Computed values

| formula | case | method | remark | C_Q(¹⁷O) [MHz] |
|---|---|---|---|---|
| amorphous gallium-zinc oxide (5:1 Ga:Zn) | O atom (bonded to 2 Ga and 2 Zn; 2.60 Å from the defect) at an O vacancy with one H 3.9 Å away (charge +1; as H on metal; the missing O was bonded to 3 Ga; the metals nearest to the vacant site are Ga at 1.8 Å, Ga at 2.1 Å, Ga at 2.4 Å, Ga at 2.9 Å and Ga at 3.2 Å) | LAK on r2SCAN geometries | such values missed their lab check; a learned potential made the glass | -3.22 |